Simulation summary

Compound, Space group, System, Method, Remark, Result
MoSi2, P4/mmm, -, HISS, doubtful, ⟨vF⟩ 7.556 10⁵ m/s
Au2Na5Ag, P-4m2, -, PBEsol, -, density of states within about 0.4 eV of the Fermi energy 0.282 states/eV per atom; G_Hill 9.99 GPa; E_VRH 26.84 GPa; maximum phonon frequency at Γ (simulation cell) 207.2 1/cm; Poisson's ratio (Voigt–Reuss–Hill average) 0.344; longitudinal wave velocity of the polycrystalline aggregate 2.656 km s⁻¹
Sn2S3Te, P-3m1, -, HSE06+D3(BJ), -, calculated Eg 1.12 eV
CdSbP, C2, -, r2SCAN, -, enthalpy of formation -0.07 eV per atom
WNb3SSe7, P3m1, -, rev-vdW-DF2, -, density of states within about 0.4 eV of the Fermi energy 0.592 states/eV per atom
CdMg3S4, R-3m, -, r²SCAN+rVV10+SOC, -, calculated Eg (direct) 2.829 eV
CsNaOsO4, I-4, same cell size and shape as RbNaOsO4, HSE06, -, calculated Eg (direct) 2.639 eV
GaAlBAs3, P3m1, under 2.5 GPa, r2SCAN, -, cell volume per atom 19.3 Å³ per atom
BiSbSe3, Pmn21, -, r²SCAN+D3(BJ), -, wavenumber of the lowest-lying optical phonon at the Brillouin zone centre (negative if imaginary) 14.00 1/cm
InSbO4, P21/c, -, r2SCAN, -, direction-averaged optical dielectric constant 4.160; n∞ (orientational average) 2.040
NbAgCo3Ni, R3m, -, LDA, doubtful, cell volume per atom 11.8 Å³ per atom
MgZnS2, P3m1, -, PBEsol+D3(BJ), -, cell volume per atom 20.3 Å³ per atom
Ra2ZnF6, P-3m1, -, mBEEF, -, calculated Eg (direct) 6.421 eV
GaAl2PAs2, I-4m2, +2.4% biaxial strain in the (001) plane, PBEsol, -, cell volume per atom 22.5 Å³ per atom
SrAl4O7, C2/c, -, r2SCAN, without LO-TO splitting, highest optical phonon frequency at Γ 963 1/cm
CuCdScS3, Cm, -, SevenNet-l3i5 (machine-learned potential), without LO-TO splitting, highest optical phonon frequency at Γ 325 1/cm